Simulation summary

HISS predicts that interstitial O near the interface of amorphous Al2O3 on amorphous InGa3Zn2O8 (6.9 Å into the amorphous InGa3Zn2O8 from interface 2, bonded to 2 O at charge +2, bonded to 1 Ga + 2 In at charge -2) (remark: one site in one model; a metastable level in HSE06; includes a wider rearrangement of the stack; the defect moves or rebonds away from this site; not converged with the cell's size; its depth differs with its charge; the same calculation in HSE06 missed its lab check) has a (0/-1) charge transition level above the VBM of amorphous InGa3Zn2O8 of 2.74 eV and a (-1/-2) charge transition level above the VBM of amorphous InGa3Zn2O8 of 1.76 eV.

HSE06 hybrid DFT gives N on O's site with added H near the interface of amorphous HfO2 on amorphous InGa3Zn2O8 (0.6 Å into the amorphous InGa3Zn2O8 from interface 1) (remark: one site in one model; the glass itself may hold the carrier; the passivant doesn't stay bonded at the defect; includes a wider rearrangement of the stack; an unsure charge correction; this method missed its lab check) a (+6/+5) charge transition level above the VBM of amorphous InGa3Zn2O8 of 1.93 eV.